Crystal; Symmetry; Functional; Result
C8H12NNaO10; P-1; r2SCAN with spin–orbit coupling; "valence spin splitting 0.00 meV; valence spin splitting coefficient α 0.00 eV Å; conduction spin splitting 0.00 meV; conduction spin splitting coefficient α 0.00 eV Å"
S1 Sn1; I4/m; r2SCAN with spin–orbit coupling; "valence spin splitting 0.00 meV; valence spin splitting coefficient α 0.00 eV Å; conduction spin splitting 0.00 meV; conduction spin splitting coefficient α 0.00 eV Å"
C15H11Cl2NO2; P-1; r2SCAN with spin–orbit coupling; "valence spin splitting 0.00 meV; valence spin splitting coefficient α 0.00 eV Å; conduction spin splitting 0.00 meV; conduction spin splitting coefficient α 0.00 eV Å"
H8 K8 Pd3; C2/m; r2SCAN with spin–orbit coupling; "valence spin splitting 0.00 meV; valence spin splitting coefficient α 0.00 eV Å; conduction spin splitting 0.00 meV; conduction spin splitting coefficient α 0.00 eV Å"
Cl8 Ge2 Sn1 Zn1; P-1; r2SCAN with spin–orbit coupling; "valence spin splitting 0.00 meV; valence spin splitting coefficient α 0.00 eV Å; conduction spin splitting 0.00 meV; conduction spin splitting coefficient α 0.00 eV Å"
Cs2 O3 Sn2; I2_13; r2SCAN with spin–orbit coupling; "valence spin splitting 0.00 meV; conduction spin splitting 30 meV; conduction spin splitting coefficient α 0.49 eV Å"
C2H5N2Cl; Cmc21; r2SCAN with spin–orbit coupling; "valence spin splitting 2 meV; conduction spin splitting 1 meV"
CaAgSeI; R-3m; r2SCAN with spin–orbit coupling; "valence spin splitting 0.00 meV; valence spin splitting coefficient α 0.00 eV Å; conduction spin splitting 0.00 meV; conduction spin splitting coefficient α 0.00 eV Å"